Computed values

| Compound | Functional | Remark | Defect segregation energy with respect to bulk NiSi (negative = bound) [eV] |
|---|---|---|---|
| in-plane diffusion of the C interstitial within the (101) twin boundary in MnP-type NiSi | r2SCAN meta-GGA | not checked against measurements; some host atoms leave their sites in the lowest form | -1.46 |